Computed values

Formula & Symmetry & System & observed & Theory & Result \\
\hline
Au$_{2}$Ag$_{6}$Bi & Immm, #71 & - & - & PBEsol & volume 18.1 Å³ per atom \\
C14H14Cl2N2O4Pt & C2/c & at 1.5 GPa & - & r2SCAN+D3(BJ) & mean electron mass 3.19 electron masses \\
Be$_{3}$CdHg$_{3}$S$_{7}$ & R3m, #160 & - & - & PBEsol & calculated smallest direct gap 0.275 eV \\
C$_{4}$H$_{10}$N$_{2}$O$_{4}$ & Pccn, #56 & -2% biaxial strain parallel to (010) & - & PET-MAD-S 1.6+D3(BJ) (machine-learned potential) & energy relative to the unstrained cell 0.632 meV/atom; mean in-plane stress, positive in tension -0.628 GPa \\
Sr$_{3}$AsClBr$_{2}$ & P4/mmm, #123 & - & - & PBEsol & elastic Debye temperature 240.0 K \\
SrCaY4O8 & Amm2, orthorhombic & under biaxial strain of +1.2% in the (001) plane & - & r²SCAN & lattice constant a 11.13 Å; lattice constant b 3.373 Å; lattice constant c 10.98 Å; density 4.922 g/cm³; mean distance to the nearest neighbour 2.275 Å; shortest distance from Ca to its first shell of neighbours 2.314 Å \\
brookite TiO$_{2}$ & - & - & TiO2 (anatase, I41/amd): hole mass 0.8 m_e (298 K) & r²SCAN & hole mass (harmonic mean over directions) 1.506 m_e \\
Sc$_{2}$HfTiRu$_{2}$Co$_{2}$ & P4mm, #99 & - & - & r²SCAN & lattice constant a 3.145 Å; lattice constant c 12.58 Å; density 8.490 g/cm³; mean distance to the nearest neighbour 2.697 Å; shortest distance from Ti to its first shell of neighbours 2.641 Å; longest distance from Ti to its first shell of neighbours 2.646 Å \\
IrSiP & Pmn2$_{1}$, #31 & -0.75% biaxial strain parallel to (010) & - & PET-OMat-S (machine-learned potential) & volume 15.3 Å³ per atom \\
W2FeB2 & P4/mbm & - & - & PBEsol+SOC & density of states within about 0.2 eV of the Fermi level 0.498 states/eV per atom; largest spin moment on one atom 1.509 μB; largest orbital moment on one atom, in size 0.105 μB \\
Ca$_{2}$Sr$_{2}$SiGe & P$\bar{4}$m2, #115 & - & - & PET-MAD-S 1.6 (machine-learned potential) & bulk modulus 34 GPa \\
C$_{6}$H$_{3}$Cl$_{3}$ & C2/c, #15 & -0.8% biaxial strain parallel to (001) & - & G0W0+BSE & binding energy of the lowest direct exciton 1.840 eV; refractive index at 589 nm with excitons 1.757 \\
Sc$_{3}$O & P6$_{3}$/mcm, #193 & - & - & HSE12s+SOC & density of states within about 0.2 eV of the Fermi level 0.664 states/eV per atom \\
Be$_{2}$ZnCd$_{2}$SSe$_{4}$ & Cc, #9 & 58% unlike-species pairs, P1 ordering & - & HSE06 & calculated band gap 2.64 eV \\
NiIr2Cu5 & Pmmm & on the lattice of NiAg2Cu5 & - & LDA & calculated band gap 0.00 eV \\
BaCaPb & Pnma & - & - & HSE06 & calculated smallest direct gap 0.684 eV \\